First-principles data

Carbon on the nitrogen site (CN) (next to 3 Ta and 3 W) in trigonal TiTaWN₃ (No. 156) (substituted fraction x = 1/12) was studied in PBEsol, where its electronic density of states near the Fermi level (within about 0.4 eV) equals 0.313 states/eV per atom.

Within SCAN, tetragonal Zr₂As₃Se (No. 99) is found to have an electronic density of states near the Fermi level (within about 0.4 eV) of 0.213 states/eV per atom.

A neutral Al-on-Mo antisite in Ti2MoAl (Fm-3m) (32-atom cell) was studied in LDA, where its electronic density of states near the Fermi level (within about 0.4 eV) equals 0.625 states/eV per atom.

Within PBEsol, hexagonal Li₃Mg₃Hg₂ (No. 187) (remark: doubtful) is found to have an electronic density of states near the Fermi level (within about 0.4 eV) of 0.341 states/eV per atom.

Within PBEsol, the neutral nitrogen self-interstitial (Nᵢ) in B1 HfN (32-site supercell) is found to have an electronic density of states near the Fermi level (within about 0.4 eV) of 0.281 states/eV per atom.

Within PBEsol, silver on the indium site (AgIn) (4-fold site) in cubic Pt₃In₇ (No. 229) (substituted fraction x = 1/28) (remark: doubtful) is found to have an electronic density of states near the Fermi level (within about 0.4 eV) of 0.276 states/eV per atom.

Hafnium on the titanium site (HfTi) (10-fold site) in monoclinic ZrTiGe₂Si₂ (No. 3) (16.7% Hf-doped) was studied in PBE, where its electronic density of states near the Fermi level (within about 0.4 eV) equals 0.367 states/eV per atom.

Within r2SCAN, monoclinic Hf₄Zr₂TiIrSi₈ (No. 6) is found to have an electronic density of states near the Fermi level (within about 0.4 eV) of 0.380 states/eV per atom and a formation energy referenced to the Pm phases of Hf₄Ti₃IrSi₈ and Hf₄Zr₃IrSi₈ of 8.467 meV atom⁻¹.

Germanium on the silicon site (GeSi) in trigonal NbSi₂ (No. 151) (substituted fraction x = 1/18) was studied in LDA, where its electronic density of states near the Fermi level (within about 0.4 eV) equals 0.328 states/eV per atom.

Within PBEsol, neutral interstitial oxygen (Oᵢ) in hexagonal ReB₂ (24-site supercell) is found to have an electronic density of states near the Fermi level (within about 0.4 eV) of 0.194 states/eV per atom.

Within PBEsol, tetragonal CoNi₂RuSi₈ (No. 123) is found to have an electronic density of states near the Fermi level (within about 0.4 eV) of 0.287 states/eV per atom.

Within PBEsol, nickel on the cobalt site (NiCo) (site 2 of 2) in hexagonal TaWCo₆ (No. 187) (16.7% Ni-doped) is found to have an electronic density of states near the Fermi level (within about 0.4 eV) of 0.876 states/eV per atom, a spin polarisation near the Fermi level of -12.97 %, a cell spin magnetic moment of 1.338 μ_B and a highest spin moment of any atom of 0.344 μ_B.